Calculated properties

1. Pt2NiPdSe8 (space group P-1): rVV10 formation energy -0.30 eV atom⁻¹
2. CrPd3 (space group I4/mmm), (001) plane strained biaxially by -2.4%, remaining dimensions unchanged: r2SCAN calculated band gap E_g 0.00 eV